CaGa4O7 (calcium gallium oxide) (C2/c), O monovacancy by hybrid DFT (HSE06) (remark: further charges may be stable) => trap level Et − Ev (+2/0) 2.77 eV, trap depth Ec − Et (+2/0) 1.71 eV
ZnBe3Se4 (P-43m), (100) surface, ending in half a plane of Be over 2 Se, from the bulk band edges by DFT (r2SCAN) => conduction band minimum below the vacuum level 2.64 eV
alpha-Sr3(PO4)2 (R-3m), O self-interstitial, in the growth that favours it most by r2SCAN with HSE06 band edges (remark: further charges may be stable) => defect formation energy E^f for a mid-gap Fermi level 2.65 eV
ordered Cd0.5Zn0.5S (Pna21), N substituting for S, site 4a at 0.07 0.61 0.64 by r2SCAN with HSE06 band edges (remark: further charges may be stable) => trap level Et − Ev (+2/0) 0.17 eV, trap depth Ec − Et (+2/0) 2.51 eV, trap level Et − Ev (0/-1) 0.72 eV, trap depth Ec − Et (0/-1) 1.96 eV
C10H8O6Zn(010) (C2/c), 2 H termination above 2 O by r2SCAN+rVV10 => outward relaxation of surface H atoms relative to the slab center -0.08 Å
zinc-blende Si0.5Ge0.5 (F-43m), complex of a Si monovacancy and F at an interstitial site, an ordered alloy by hybrid DFT (HSE06) (remark: v_Si–F_i(-2) can rearrange into a lower defect; F_i can rearrange into a lower defect) => binding energy Eb ((V_Si-F_i) (q = -2) formed from V_Si (q = -1) + F_i (q = -1), energy cost of separating the pair) 0.80 eV
Y-Pd-In-Al compound Y3Pd3InAl2 (Amm2), (131) surface, Al termination above Pd by DFT (r2SCAN) => work function φ 4.03 eV
wurtzite-stannite Cu2CdSnS4, Co substituting for Sn, in the growth that favours it most by r2SCAN with HSE06 band edges => defect formation energy E^f for a mid-gap Fermi level 1.02 eV
Cu2GeO3(010) (Cc), O termination above Cu, from the bulk band edges by DFT (r2SCAN) => conduction band minimum below the vacuum level 4.54 eV
AgCd2AtO6 (R3) by DFT (r2SCAN) => volume per atom 13.8 Å³/atom
Zn3BeSe4 (I-42m), Dy on Zn's site, site 2a at 0 0 0, in the growth that favours it most by r2SCAN with HSE06 band edges (remark: further charges may be stable) => defect formation energy of the +1 charge state for EF at the valence band edge -0.09 eV, defect formation energy of the -1 charge state for EF at the valence band edge 5.46 eV, defect formation energy of the -2 charge state for EF at the valence band edge 9.17 eV, defect formation energy of the -3 charge state for EF at the valence band edge 12.17 eV
RbAuSe (rubidium gold selenide) (Cmcm), Se monovacancy, in the growth that favours it most by r2SCAN+rVV10 with HSE06 band edges => defect formation energy E^f for a mid-gap Fermi level 1.60 eV
TbMoO4F(010) (P21/c), O termination above O by DFT (r2SCAN) (remark: 4f levels left out) => occupied surface-state energy relative to the VBM 0.19 eV, tensile surface stress τ averaged over in-plane directions 0.7 N/m
α-NbO2(100), O termination above O and Nb by DFT (r2SCAN) => outward relaxation of surface O atoms relative to the slab center -0.18 Å
Ba2TiSe4 (P21/m), (010) surface, ending in Se over Ba2TiSe2 by r2SCAN+rVV10 => occupied surface-state energy relative to the VBM 0.10 eV, tensile surface stress τ averaged over in-plane directions 0.1 N/m
YCo3O6 (yttrium cobalt oxide) (C2/m), Y antisite on the Co site, site 4h at 0 0.17 0.5 by r2SCAN with HSE06 band edges (remark: further charges may be stable) => ZPL energy for hole capture by the -1 charge state 3.36 eV, E_rel (h⁺ capture at q = -1) 0.65 eV, average vibrational quantum for hole capture by a center of charge -1 66 meV, lower bound to the Huang-Rhys S factor for hole capture at a centre in charge state -1 9.7, classical hole capture barrier (q = -1) 2.85 eV, free-to-bound emission peak (radiative hole capture, initial q = -1) 2.71 eV
MgB12C2 (Imma), P on C's site by hybrid DFT (HSE06) => trap level Et − Ev (+1/0) 2.89 eV, trap depth Ec − Et (+1/0) 0.05 eV
LuBiO3 (Pnma), (010) surface, ending in half a plane of BiO over O by DFT (r2SCAN) => E_surf 0.87 J/m²
ZnGa2S4 (zinc gallium sulfide) (P-42m), Si substituting for Ga, in the growth that favours it most by r2SCAN with HSE06 band edges (remark: further charges may be stable) => defect formation energy of the +1 charge state for EF at the valence band edge -1.32 eV, defect formation energy of the -1 charge state for EF at the valence band edge 4.99 eV
La3AlO6 (Cmc21), interstitial La by DD-RSH-CAM => trap level Et − Ev (+3/+2) 5.23 eV, trap depth Ec − Et (+3/+2) 1.93 eV, trap level Et − Ev (+2/+1) 5.70 eV, trap depth Ec − Et (+2/+1) 1.45 eV, trap level Et − Ev (+1/0) 5.94 eV, trap depth Ec − Et (+1/0) 1.22 eV
LaGeS3(10-2) (P21/c), S termination above La, from the bulk band edges by hybrid DFT (HSE06) => VBM depth below vacuum 5.56 eV
Cu2InSeS2(001) (Cc), a half layer of Cu termination above 2 S and, on the other side, a half layer of Cu termination above In by DFT (r2SCAN) => average surface energy of the two slab faces 0.66 J/m², mean tensile surface stress τ (in-plane average) 0.2 N/m
Sc-Zn compound ScZn2 (P63/mmc), (10-11) surface, Sc termination above 2 Zn and, on the other side, ScZn termination above Zn by DFT (r2SCAN) => average surface energy of the two slab faces 1.50 J/m², mean tensile surface stress τ (in-plane average) 1.1 N/m
cubic BaSnO3 (Pm-3m), Al substituting for Sn, in the growth that favours it most by r2SCAN with HSE06 band edges => defect formation energy of the +2 charge state for EF at the valence band edge 0.63 eV, defect formation energy of the 0 charge state for EF at the valence band edge 1.77 eV, defect formation energy of the -1 charge state for EF at the valence band edge 2.80 eV
YSbSe3 (P21/m), Sb antisite on the Se site, site 2e at 0.42 0.25 0.34 by DD-RSH-CAM => trap level Et − Ev (+1/0) 0.05 eV, trap depth Ec − Et (+1/0) 1.41 eV, trap level Et − Ev (0/-1) 0.48 eV, trap depth Ec − Et (0/-1) 0.97 eV
Ba2LaTaO6 (C2/m), Ba vacancy, in the growth that favours it most by r2SCAN with HSE06 band edges (remark: further charges may be stable) => defect formation energy E^f for a mid-gap Fermi level 0.15 eV
MgMoN2 (magnesium molybdenum nitride) (P63/mmc), N antisite on the Mo site, in the growth that favours it most by r2SCAN with HSE06 band edges => defect formation energy of the 0 charge state for EF at the valence band edge 8.80 eV, defect formation energy of the -1 charge state for EF at the valence band edge 8.86 eV, defect formation energy of the -2 charge state for EF at the valence band edge 9.81 eV, defect formation energy of the -3 charge state for EF at the valence band edge 11.06 eV
Ca2AgBiS4 (Fmm2), Bi on Ca's site, in the growth that favours it most by r2SCAN with HSE06 band edges => defect formation energy E^f for a mid-gap Fermi level 0.05 eV
NaLaGa4S8 (sodium lanthanum gallium sulfide) (Fddd), electron self-trapping by DFT (r2SCAN) (remark: no self-trapped carrier was found) => trapping energy 0.00 eV
diamond cubic Si (Fd-3m), Au on Si's site next to Ga on Si's site by hybrid DFT (HSE06) (remark: another spin is within 0.1 eV) => defect magnetic moment μ in the q = 0 state 2 Bohr magnetons
C2H20CuLi2N6O22P6(100) (P-1), H2O termination above O, from the bulk band edges by hybrid DFT (HSE06) => conduction band minimum below the vacuum level 3.52 eV
rock-salt SrTe (Fm-3m), Sr monovacancy by r2SCAN+rVV10 with HSE06 band edges => trap level Et − Ev (-1/-2) 0.79 eV, trap depth Ec − Et (-1/-2) 1.66 eV